Calculated properties

monoclinic LaO6PbSrTa (Cm, #8) by SevenNet-0 (machine-learned potential) => E_f -2.75 eV per atom